Simulation summary

## Ge1 Si12 Sn1 (space group R3m, no. 160)
PET-OMat-S (machine-learned potential) results
formation energy: 0.1 eV/atom

## Li2 Te4 Zn3 (space group P-43m, no. 215), +0.8% (111) biaxial strain
PET-MAD-S 1.6 (machine-learned potential) results
energy relative to the unstrained cell: 0.762 meV/atom
mean in-plane stress, positive in tension: 0.554 GPa

## LiAg2Ge (space group Fm-3m)
PET-OMat-S (machine-learned potential) results
shear modulus (Hill average): 19.17 GPa
Young's modulus (Hill average): 52.36 GPa
elastic constant C11: 71.03 GPa
elastic constant C12: 61.77 GPa
elastic constant C44: 44.15 GPa
Poisson's ratio (Hill average): 0.365

## Al3 As1 Se3 (space group R3m, no. 160)
PBEsol results
volume: 22 Å³/atom